Within r2SCAN meta-GGA, GaAgGeSe₄ (I4̄) is found to have an electronic permittivity by r2SCAN of 7.59.